DFT results

Mo(110) with half a monolayer of O adsorbed at three-fold hollows in a (2×1) pattern, surface Mo atom (bonded to 2 O and 10 Mo, and to O of the adsorbate; 1.1 Å below the adsorbate-free surface's top heavy atom) beside reacted HCOOH (split into CHO2 (on Mo) and H (on O)), at a coverage of 0.89/nm² | r2SCAN ΔSCF on r2SCAN+rVV10 geometries (remark: other products may be lower) | Mo 3d5/2 core-level binding energy (CLBE, Fermi-level reference, aligned to one measured peak) 228.33 eV | binding energy offset of the molybdenum 3d5/2 photoemission peak from the substrate's own peak 0.43 eV | initial-state component of the Mo 3d5/2 binding energy shift with respect to the substrate line 0.52 eV | final-state component of the Mo 3d5/2 CLS (referenced to the substrate line) -0.09 eV